hybrid DFT (HSE06) gives PSiTa (P4/nmm) a calculated energy band gap of 0.00 eV.
hybrid DFT (HSE06) gives NiCuAl4 (C2/m) a calculated energy band gap of 0.00 eV.
rev-vdW-DF2 predicts that Nb3Se8Zr (R-3m) (on the lattice of ZrTi3Se8) has a calculated energy band gap of 0.00 eV.
PBEsol+D3(BJ) predicts that chalcopyrite zinc germanium arsenide (I-42d) (+3% biaxial strain in the (100) plane, other dimensions held) has a calculated energy band gap of 0.00 eV. In the lab, unstrained ZnGeAs2 (I-42d) shows a band gap of 1.15 eV.
RS-DDH gives Cs4RbAuO2Te (P4/mmm) a calculated energy band gap of 3.10 eV.
r²SCAN+rVV10 predicts that Co2NbRu2Zr (Imm2) (on the lattice of TiNbRu2Co2) has a calculated energy band gap of 0.00 eV.
evGW@r²SCAN gives coesite (silica) (C2/c) (-1.6% biaxial strain in the (010) plane) a calculated energy band gap of 9.77 eV. Experimentally, unstrained SiO2 (phase not stated) has a band gap of 9.0 eV (300 K).
DFT (r2SCAN) gives AuF6Rb (R-3) a calculated energy band gap of 2.68 eV.
rVV10 gives Cu3Ga3Se4Te2 (Cm) a calculated energy band gap of 0.00 eV.
vdW-DF3-opt2 gives Au8Ba2Bi3Sb (Pm) a calculated energy band gap of 0.00 eV.
hybrid DFT (HSE06) gives IrOSr6 (P-31m) (+1.6% uniaxial strain along [0001], other dimensions held) a calculated energy band gap of 0.00 eV.
HISS predicts that C3H12AlN (R3m) has a calculated energy band gap of 7.28 eV.
evGW0@r²SCAN predicts that As7Ga6In (R3m) (-1.6% biaxial strain in the (0001) plane) has a calculated energy band gap of 1.21 eV.
r²SCAN+SOC gives Bi4LiPt3Sr2 (P-4m2) a calculated energy band gap of 0.00 eV.
hybrid DFT (HSE06) gives carbon diselenide (Cmce) a calculated energy band gap of 2.57 eV.
r²SCAN+rVV10 predicts that C8H12Cl4N4O2V2 (P-1) (at 0.5 GPa) has a calculated energy band gap of 2.13 eV.